First-principles data

crystal & space group & theory & remark & result \\
\hline
CaRuNiSi2 & I-4m2, tetragonal & r2SCAN & - & density 5.345 g/cc; nearest-neighbor distance averaged over all atoms 2.487 angstrom; lattice constant a 3.974 angstrom; cell parameter along the c axis 10.08 angstrom; Ni-site bond length averaged over the 4 nearest neighbours 2.336 angstrom \\
Zr2TiPtSi4 & Pm & PBEsol & - & density 7.055 g/cc; nearest-neighbor distance averaged over all atoms 2.532 angstrom; lattice constant a 5.230 angstrom; lattice parameter b 3.804 angstrom; cell parameter along the c axis 6.409 angstrom; β (conventional cell) 96.93 deg \\
Zr3VC2N2 & R-3m & r2SCAN & not the ground state; doubtful & density 6.692 g/cc; nearest-neighbor distance averaged over all atoms 2.251 angstrom; lattice constant a 3.228 angstrom; cell parameter along the c axis 31.07 angstrom; Zr-site bond length averaged over the 6 nearest neighbours 2.305 angstrom \\
BaLuTe2 & P4/mmm, tetragonal & r2SCAN & - & density 6.724 g/cc; nearest-neighbor distance averaged over all atoms 3.260 angstrom; lattice constant a 4.636 angstrom; cell parameter along the c axis 6.521 angstrom; Lu-site bond length averaged over the 6 nearest neighbours 3.272 angstrom \\
ordered HfSi0.25Ge0.75 & Pm, monoclinic & r2SCAN & - & density 11.18 g/cc; nearest-neighbor distance averaged over all atoms 2.650 angstrom; lattice constant a 5.301 angstrom; lattice parameter b 3.871 angstrom; cell parameter along the c axis 6.951 angstrom; β (conventional cell) 90.20 deg \\
MgZrCu & P4/nmm, tetragonal & r2SCAN & - & density 5.320 g/cc; nearest-neighbor distance averaged over all atoms 2.770 angstrom; lattice constant a 3.204 angstrom; cell parameter along the c axis 10.89 angstrom; Cu-site bond length averaged over the 12 nearest neighbours 2.925 angstrom \\
ordered In0.8Al0.2As & I-4m2, tetragonal & r2SCAN & - & density 5.244 g/cc; nearest-neighbor distance averaged over all atoms 2.592 angstrom; lattice constant a 4.256 angstrom; cell parameter along the c axis 30.09 angstrom; As-site bond length averaged over the 4 nearest neighbours 2.608 angstrom \\
Mg3Sc2O6 & R3m, rhombohedral & r2SCAN & - & density 3.221 g/cc; nearest-neighbor distance averaged over all atoms 1.982 angstrom; lattice constant a 3.349 angstrom; cell parameter along the c axis 41.22 angstrom; average first-shell bond length around the Sc site 2.096 angstrom \\